r2SCAN+rVV10 predicts that the Au-Zn compound Au₂Zn₃ in Fdd2 has a formation energy of -0.17 eV/atom.

r2SCAN+rVV10 predicts that the cadmium telluride CdTe₂ in P4̄2₁m has a V/N of 33.2 Å³/atom.